{"compound": "2H-Se₂W", "system": "V_W-V_Se associate, 2H polytype, experimental lattice constants, charge state 0", "method": "DFT-r2SCAN", "average Bader charge of 4 Se atoms 4.2 Å from the defect center [e]": -0.52}